DFT results

r²SCAN+rVV10 run on magnesium mercury fluoride (Mg2HgF6) (space group P42/mnm), neutral F-site vacancy finished: change in net magnetic moment per vacancy = 1 Bohr magnetons
r2SCAN meta-GGA run on lanthanum gallium telluride (LaGaTe2) (space group Pmc21), neutral Ga-site vacancy finished: change in net magnetic moment per vacancy = 0.00 Bohr magnetons